Simulation summary

ordered Mg0.5Zn0.5ThN2 (Pmm2, #25) was studied in HSE06 (remark: without LO-TO splitting), where its highest optical phonon frequency at Γ equals 594 1/cm.
Within PET-OMAD-S (machine-learned potential), ordered Cd0.2Hg0.4Zn0.4Se (I-4m2, #119) is found to have a C44 of 26.07 GPa, a Poisson's ratio (Voigt–Reuss–Hill average) of 0.349, a longitudinal sound velocity vl (polycrystalline) of 3.455 km/s, a transverse sound velocity vt of the polycrystalline aggregate of 1.662 km/s and a Debye temperature from elastic constants of 188.0 K.
Within r2SCAN, Ag8TeSe3 (P1) is found to have a mean interatomic distance between selenium and its 6 nearest neighbouring atoms of 2.741 Å.
ZnMoSe4 (P2/c, #13) was studied in PBEsol, where its mean density of states in a window of roughly ±0.4 eV centred on EF equals 0.497 states/eV per atom.
ZnSm2Y (P4mm) was studied in HISS, where its theoretical energy gap equals 0.0 eV.
Naples yellow (Imma, #74) was studied in PBEsol, where its E_f equals -1.4 eV per atom.
Within r2SCAN+D3(BJ)-ATM, TiNbRu3Ga (Amm2, #38) is found to have an average volume per atom of 14 Å^3/atom.
Within PET-OMAD-S (machine-learned potential), ScNi2P2 (P-3m1, #164) (remark: without LO-TO splitting) is found to have a highest optical phonon frequency at Γ of 388 1/cm.
Within HSE06+D3, Au2SiSe3 (Cmc2_1, #36) is found to have an average volume per atom of 26 Å^3/atom.
YZr2Al (P4/mmm) was studied in SevenNet-l3i5 (machine-learned potential) (remark: without LO-TO splitting), where its highest optical phonon frequency at Γ equals 253 1/cm.
Within PET-OMAD-S (machine-learned potential), TaPd (P4/nmm, #129) is found to have a C44 of 102.6 GPa and a Poisson's ratio (Voigt–Reuss–Hill average) of 0.376.
Within HISS, hexagonal Mn3Ge (P6_3/mmc, #194) (under uniaxial strain of -2.25% in the [0001] direction) is found to have a theoretical energy gap of 0.0 eV. In experiments on unstrained Mn3Ge (phase not stated), the band gap is 0 eV (a metal, no gap).